DFT results

PBEsol predicts that Ga4SnSiO10 (Amm2) (remark: without LO-TO splitting) has a top optical phonon of 847 cm-1.
PBEsol predicts that AlBN2 (P3m1, trigonal) (-2.4% biaxial strain in the (0001) plane, other dimensions held) (remark: without LO-TO splitting) has a top optical phonon of 1046 cm-1.
PET-OMat-S (machine-learned potential) gives In3Ga2N3As2 (Imm2, orthorhombic) (remark: without LO-TO splitting) a top optical phonon of 481 cm-1.
MACE-MPA-0 (machine-learned potential) gives NbMoN2 (P-3m1, trigonal) (remark: without LO-TO splitting) a top optical phonon of 603 cm-1.